Calculated properties

pristine (0001) facet of Ru, ordered monolayer of the thiol C12H10S (R-SH → RS* + ½ H2, R = biphenyl-4-yl), 4.54 molecules per nm², 2 per cell | rev-vdW-DF2 (remark: this kind of calculation missed its lab check; such tilts were far too large) | mean tilt of the tails from the surface normal 9.5 degrees
pristine (111) facet of Ir, ordered monolayer of the phosphonic acid C12H27O3P (R-PO(OH)2 → RPO3H* + ½ H2, R = dodecyl), 4.49 molecules per nm², 2 per cell | rev-vdW-DF2 (remark: this kind of calculation missed its lab check; such tilts were far too large) | mean tilt of the tails from the surface normal 41 degrees
bare m-WO$_{3}$(001) surface, ordered monolayer of the carboxylic acid C13H26O2 (R-COOH → RCOO* + H*, R = dodecyl, H* on a surface anion), 3.69 molecules per nm², 2 per cell | rev-vdW-DF2 (remark: this kind of calculation missed its lab check; such tilts were far too large; protons moved, so the layer isn't quite the equation's product) | mean tilt of the tails from the surface normal 49 degrees
Ge(100)-(2×1):H with one H per dimer Ge, ordered monolayer of the alkene C12H7F17 (Ge-H* + R-CH=CH2 → Ge-CH2CH2R*, R = 1H,1H,2H,2H-perfluorodecyl), 3.13 molecules per nm², 2 per cell | rev-vdW-DF2 (remark: this kind of calculation missed its lab check; such tilts were far too large) | mean tilt of the tails from the surface normal 40.5 degrees
pristine (110) facet of Ta, ordered monolayer of the phosphonic acid C12H27O3P (R-PO(OH)2 → RPO3* + H2, R = dodecyl), 3.72 molecules per nm², 2 per cell | rev-vdW-DF2 (remark: this kind of calculation missed its lab check; such tilts were far too large) | mean tilt of the tails from the surface normal 48 degrees
pristine (110) facet of Mo, ordered monolayer of the phosphonic acid C12H11O3P (R-PO(OH)2 → RPO3H* + ½ H2, R = biphenyl-4-yl), 4.77 molecules per nm², 2 per cell | rev-vdW-DF2 (remark: this kind of calculation missed its lab check; such tilts were far too large) | mean tilt of the tails from the surface normal 10 degrees
β-Si$_{3}$N$_{4}$(0001) substrate with 6.0 OH sites/nm² and 6.0 NH sites/nm², ordered monolayer of the silanetriol C8H20O3Si (O-H* + R-Si(OH)3 → O-Si(OH)2R* + H2O, R = octyl), 4 molecules per nm², 2 per cell | rev-vdW-DF2 (remark: this kind of calculation missed its lab check; such tilts were far too large; the silanes aren't cross-linked) | mean tilt of the tails from the surface normal 33 degrees
pristine (0001) facet of Co, ordered monolayer of the carboxylic acid C12H24O2 (R-COOH → RCOO* + ½ H2, R = undecyl), 5.44 molecules per nm², 2 per cell | rev-vdW-DF2 (remark: this kind of calculation missed its lab check; such tilts were far too large) | mean tilt of the tails from the surface normal 21.5 degrees
pristine α-Al$_{2}$O$_{3}$(0001), ordered monolayer of the amine C10H6F17N (R-NH2 → RNH2*, R = 1H,1H,2H,2H-perfluorodecyl), 2.04 molecules per nm², 2 per cell | rev-vdW-DF2 (remark: this kind of calculation missed its lab check; such tilts were far too large) | mean tilt of the tails from the surface normal 60.5 degrees
(0001) plane of low quartz (α-SiO$_{2}$) with a silanol number of 9.7 OH/nm² (all geminal), ordered monolayer of the aminosilane C15H35NSi (O-H* + R-SiMe2(NMe2) → O-SiMe2R* + HNMe2, R = undecyl), 3.25 molecules per nm², 2 per cell | rev-vdW-DF2 (remark: this kind of calculation missed its lab check; such tilts were far too large) | mean tilt of the tails from the surface normal 51.5 degrees
pristine (100) facet of Cu, ordered monolayer of the thiol C8H18S (R-SH → RS* + ½ H2, R = octyl), 4.51 molecules per nm², 2 per cell | rev-vdW-DF2 (remark: this kind of calculation missed its lab check; without the metal adatoms that real thiolates bind; such tilts were far too large) | mean tilt of the tails from the surface normal 38 degrees
adsorbate-free Cu$_{2}$O(111), ordered monolayer of the carboxylic acid C12H24O2 (R-COOH → RCOO* + H*, R = undecyl, H* on a surface anion), 4.84 molecules per nm², 3 per cell | rev-vdW-DF2 (remark: this kind of calculation missed its lab check; such tilts were far too large; a non-stoichiometric surface may be more stable; not every molecule is bonded to the surface; protons moved, so the layer isn't quite the equation's product; includes a rearrangement of the surface) | mean tilt of the tails from the surface normal 31.7 degrees
adsorbate-free TiN(100), ordered monolayer of the phosphonic acid C11H25O3P (R-PO(OH)2 → RPO3H* + ½ H2, R = undecyl), 4.48 molecules per nm², 2 per cell | rev-vdW-DF2 (remark: this kind of calculation missed its lab check; such tilts were far too large) | mean tilt of the tails from the surface normal 39 degrees
bare m-HfO$_{2}$($\bar{1}$11) surface, ordered monolayer of the phosphonic acid C11H25O3P (R-PO(OH)2 → RPO3H* + H*, R = undecyl, H* on a surface anion), 4.58 molecules per nm², 2 per cell | rev-vdW-DF2 (remark: this kind of calculation missed its lab check; such tilts were far too large; a proton has passed between the heads, so the equation gives their average form) | mean tilt of the tails from the surface normal 36.5 degrees
hydrogen-terminated silicon (111) surface with a single hydrogen atom on every outermost silicon atom, ordered monolayer of the alkyne C10H18 (Si-H* + R-C≡CH → Si-CH=CHR*, R = octyl), 3.91 molecules per nm², 2 per cell | rev-vdW-DF2 (remark: this kind of calculation missed its lab check; such tilts were far too large) | mean tilt of the tails from the surface normal 48.5 degrees
bare W(110), ordered monolayer of the alcohol C8H18O (R-OH → RO* + ½ H2, R = octyl), 4.04 molecules per nm², 2 per cell | rev-vdW-DF2 (remark: this kind of calculation missed its lab check; such tilts were far too large) | mean tilt of the tails from the surface normal 43.5 degrees
bare anatase TiO$_{2}$(101) slab, ordered monolayer of the sulfonic acid C12H26O3S (R-SO3H → RSO3* + H*, R = dodecyl, H* on a surface anion), 5.17 molecules per nm², 2 per cell | rev-vdW-DF2 (remark: this kind of calculation missed its lab check; such tilts were far too large) | mean tilt of the tails from the surface normal 25.5 degrees
pristine (111) facet of Au, ordered monolayer of the thiol C11H25NS (R-SH → RS* + ½ H2, R = 11-aminoundecyl), 3.92 molecules per nm², 2 per cell | rev-vdW-DF2 (remark: this kind of calculation missed its lab check; without the metal adatoms that real thiolates bind; such tilts were far too large; without the herringbone reconstruction) | mean tilt of the tails from the surface normal 46 degrees
bare Ag(111), ordered monolayer of the thiol C6H6S (R-SH → RS* + ½ H2, R = phenyl), 4.63 molecules per nm², 2 per cell | rev-vdW-DF2 (remark: this kind of calculation missed its lab check; without the metal adatoms that real thiolates bind; such tilts were far too large) | mean tilt of the tails from the surface normal 24 degrees
adsorbate-free GaN(10$\bar{1}$0), ordered monolayer of the thiol C18H38S (R-SH → RS* + H*, R = octadecyl, H* on a surface anion), 4.06 molecules per nm², 2 per cell | rev-vdW-DF2 (remark: this kind of calculation missed its lab check; such tilts were far too large) | mean tilt of the tails from the surface normal 46 degrees